When a surface Ta atom (bonded to H and 10 Ta; level with the adsorbate-free surface's top heavy atom) beside reacted Ru(EtCp)2 (split into C14H17Ru (on Ta) and H (on Ta)) on clean Ta(110) surface (adsorption density 0.81 nm⁻²) is calculated with PBEsol ΔSCF on r2SCAN+rVV10 geometries (remark: its lab check passed, but had no case like this; other products may be lower), the BE(Ta 4f7/2) relative to the Fermi edge with single-line experimental calibration is 21.97 eV and the XPS chemical shift of Ta 4f7/2 from the substrate component is 0.41 eV.